SbO2 (space group Pna21)
functional: r2SCAN meta-GGA
formation energy relative to the convex hull: 0.0 meV/atom
cohesive energy (E_coh): 4.24 eV/atom
ρ: 6.53 g cm⁻³
spin-orbit-corrected formation energy per atom: -1.482 eV/atom
lab value: density 6.64 g/cm³ (cervantite, synthetic), formation enthalpy -907.5 kJ/mol for Sb2O4 (cervantite, 298.15 K); Sb2O4 (phase not stated): cohesive energy 4.1853 eV per atom (0 K)

GdLu₇O₁₂ (space group I2₁2₁2₁, #24)
functional: r2SCAN meta-GGA
√⟨u_a²⟩ of O at 298 K: 0.072 Å
root mean square displacement (RMSD) of O along the crystallographic b axis at 298 K: 0.072 Å
√⟨u_c²⟩ of O at 298 K: 0.072 Å

BaIn₂O₄ (space group P2₁/m, #11), n-type carriers
functional: HSE06 + spin-orbit coupling
absolute Seebeck coefficient S(T = 900 K) at doping level N = 1e+18 cm⁻³: -498 μV/K
absolute Seebeck coefficient S(T = 900 K) at doping level N = 1e+19 cm⁻³: -302 μV/K
absolute Seebeck coefficient S(T = 900 K) at doping level N = 1e+20 cm⁻³: -128 μV/K

MgCo (space group Fd3̄m, #227), Co 2p core-level photoemission, reference: CoTe2, in space group 164
functional: r2SCAN meta-GGA
core-electron binding energy (CEBE) measured from the Fermi level: 778.08 eV
ΔBE: 0.02 eV
core-level shift excluding final-state screening: 0.80 eV
relaxation contribution to the binding energy shift: -0.78 eV

YbZn₂As₂ (space group P3̄m1, #164), hole carriers
functional: r²SCAN + spin-orbit coupling
remark: The undoped crystal's own electrons and holes change the coefficient by 10 μV/K or more up to 10²¹ per cm³ at 300 K, up to 10²¹ at 600 K and up to 10²¹ at 900 K, and the second set's often at heavier doping and lower temperature too. Those values, of which some even have their sign reversed, hang on the overlap, and on giving electrons and holes the same relaxation time. r2SCAN can close a real gap. HSE06 gives these bands a gap of 0.55 eV; The holes are so heavy that they may hop rather than move in bands, which the calculation assumes
absolute Seebeck coefficient S(T = 900 K) at doping level N = 1e+18 cm⁻³: -82 μV/K
absolute Seebeck coefficient S(T = 900 K) at doping level N = 1e+19 cm⁻³: -82 μV/K
absolute Seebeck coefficient S(T = 900 K) at doping level N = 1e+20 cm⁻³: -83 μV/K
absolute Seebeck coefficient S(T = 900 K) at doping level N = 1e+21 cm⁻³: -90 μV/K

CaLa₂Se₄ (space group I4̄2d, #122), calculated at 300 K
functional: r²SCAN+rVV10
intragrain lattice thermal conductivity along a for a grain size of 100 nm: 1.2 W/mK
intragrain lattice thermal conductivity along b for a grain size of 100 nm: 1.2 W/mK
intragranular κ_lat along the c axis (grain size 100 nm): 1.3 W/mK

SrCd₂Sb₂ (space group P3̄m1, #164)
functional: r²SCAN + spin-orbit coupling
remark: The undoped crystal's own electrons and holes change the coefficient by 10 μV/K or more up to 10¹⁸ per cm³ at 300 K, up to 10¹⁹ at 600 K and up to 10¹⁹ at 900 K, and the second set's often at heavier doping and lower temperature too. Those values, of which some even have their sign reversed, hang on the gap, and on giving electrons and holes the same relaxation time. r2SCAN usually makes a gap too narrow. HSE06 gives these bands a gap of 0.40 eV
intrinsic conductivity normalised by the relaxation time τ at room temperature: 0.039 ×10¹⁸ per Ω m s
intrinsic conductivity normalised by the relaxation time τ at 600 K: 0.62 ×10¹⁸ per Ω m s
intrinsic conductivity normalised by the relaxation time τ at 900 K: 2.0 ×10¹⁸ per Ω m s

hexagonal Sb₂Te (space group P3̄m1, #164)
functional: r²SCAN+rVV10
vibrational free energy at 50 K: 16 meV/atom
vibrational free energy at 100 K: 8 meV/atom
vibrational free energy at 200 K: -24 meV/atom
vibrational free energy at 298 K: -67 meV/atom
vibrational free energy at 600 K: -245 meV/atom
vibrational free energy at 1000 K: -540 meV/atom

In2VTe4 (space group P-3m1), at 600 K
functional: r²SCAN+rVV10
a-axis lattice thermal conductivity: 3.7 W/mK
lattice thermal conductivity along the b axis: 3.7 W/mK
LTC along the c-axis: 0.56 W/mK

Cd₄SeS₃ (space group R3m, #160), hole carriers
functional: HSE06 + spin-orbit coupling
absolute Seebeck coefficient S(T = 900 K) at doping level N = 1e+18 cm⁻³: 600 μV/K
absolute Seebeck coefficient S(T = 900 K) at doping level N = 1e+19 cm⁻³: 404 μV/K
absolute Seebeck coefficient S(T = 900 K) at doping level N = 1e+20 cm⁻³: 219 μV/K
absolute Seebeck coefficient S(T = 900 K) at doping level N = 1e+21 cm⁻³: 96 μV/K

KNaO (space group P4/nmm)
functional: r2SCAN meta-GGA
average vibrational frequency of the potassium atoms: 121 1/cm
average vibrational frequency of the sodium atoms: 222 1/cm
average vibrational frequency of the oxygen atoms: 270 1/cm

MgCdSe₂ (space group I4̄2d, #122), calculated at 300 K
functional: r²SCAN+rVV10
third-order force as a percentage of the second-order force for classical thermal displacements: 23
four-phonon percentage of the total scattering rate of heat-carrying phonons: 20
percentage of κ_lat carried by phonon coherences: 2

LaIrO₃ (space group Pnma, #62), calculated at 300 K
functional: r2SCAN meta-GGA
κ_L: 6.6 W/mK
κ_L (isotopically pure): 6.7 W/mK
lattice thermal conductivity including grain-boundary scattering (100 nm grains): 4.7 W/mK
phonon thermal diffusivity: 2.5 mm²/s
volumetric specific heat at constant volume: 2.64 MJ/(m³ K)
anharmonic linewidth/frequency (heat-capacity-weighted, %): 2.3

Ge2Se3 (space group R-3m), at 300 K
functional: r²SCAN+rVV10
50% thermal conductivity accumulation frequency: 53 1/cm
90% thermal conductivity accumulation frequency: 116 1/cm

Ga₄GeSb₂Se (space group I4̄2m, #121)
functional: r²SCAN+rVV10 and r²SCAN
square of the largest thickness-shear coupling factor k: 2.0 %
maximum e_31,f: 0.37 C/m2
max. energy harvesting FoM: 0.9 GPa

SnWO4 (space group P21/c), electrons
functional: HSE06 + spin-orbit coupling
absolute Seebeck coefficient S(T = 600 K) at doping level N = 1e+18 cm⁻³: -737 μV/K
absolute Seebeck coefficient S(T = 600 K) at doping level N = 1e+19 cm⁻³: -538 μV/K
absolute Seebeck coefficient S(T = 600 K) at doping level N = 1e+20 cm⁻³: -340 μV/K
absolute Seebeck coefficient S(T = 600 K) at doping level N = 1e+21 cm⁻³: -149 μV/K